La2TaNb3Ru6 (I4mm) by BEEF-vdW -> enthalpy of formation -0.27 eV/atom
Ni6Ge2Si (P-62m), biaxially strained by +2% in the (0001) plane by HISS -> calculated energy gap 0.00 eV
Ti3Ir2Ga3 (P-62m) by vdW-DF2 (remark: doubtful: it includes the strain energy of another functional's geometry) -> enthalpy of formation -0.48 eV/atom
SrLa2O4 (Cmcm) by GGA-PBEsol -> enthalpy of formation -3.20 eV/atom
Cu2CdSnS2Te2 (Fmm2) by HSE -> cell volume per atom 25.8 Å^3/atom
Sr4GeSeI2 (P2/m) by PET-OMat-S (machine-learned potential) -> lowest Γ-point phonon frequency excluding acoustic modes (imaginary reported as negative) 43.71 1/cm
BaPdO3 (P6_3mc) by r²SCAN -> cell parameter a 5.720 Å, cell length c 5.327 Å, volumetric mass density 6.419 g/cm³, average distance from each atom to its closest neighbor 2.163 Å, mean interatomic distance between palladium and its 6 nearest neighbouring atoms 2.014 Å
ordered Mg0.5Zn0.5S (I-42d), uniaxial strain ε = +1% along [110] by PET-OMat-S (machine-learned potential) -> strain energy 0.437 meV/atom, σ (uniaxial, tension positive) 0.656 GPa
MgScTiCSn (Pmmm), uniaxial strain ε = +2.25% along [010] by r²SCAN -> lowest Γ-point phonon frequency excluding acoustic modes (imaginary reported as negative) 120.9 1/cm
CdAl4Sb4Se (R3m) by HSE12+SOC -> calculated energy gap 1.54 eV
LaNb2Ru3 (P4/mmm), biaxially strained by +0.8% in the (100) plane by GGA-PBEsol -> DOS near E_F (about ±0.2 eV) 0.693 states/eV per atom, strain energy 2.378 meV/atom, half-trace of the in-plane stress tensor (compression negative) 2.703 GPa
CaPt2GaGe (I4mm) by r²SCAN -> volumetric mass density 10.21 g/cm³, average distance from each atom to its closest neighbor 2.651 Å, cell parameter a 4.233 Å, cell length c 10.40 Å, average Pt-site bond length (4 nearest neighbors) 2.505 Å
Ga5AlP4Sb2 (Pmm2) by LDA (remark: doubtful: the gap is so narrow that the bands may be inverted) -> reciprocal of the direction-averaged inverse hole effective mass 0.235 m₀
ZnPbP2 (I-42d), +3% biaxial strain in the (001) plane by LDA -> cell volume per atom 23.2 Å^3/atom
MgV2Te4 (C2/m) by r²SCAN -> lowest Γ-point phonon frequency excluding acoustic modes (imaginary reported as negative) 80.64 1/cm
ScZrTaO6 (P4_2nm), +2.4% biaxial strain parallel to (001), zero out-of-plane strain by r²SCAN -> lowest Γ-point phonon frequency excluding acoustic modes (imaginary reported as negative) 49.42 1/cm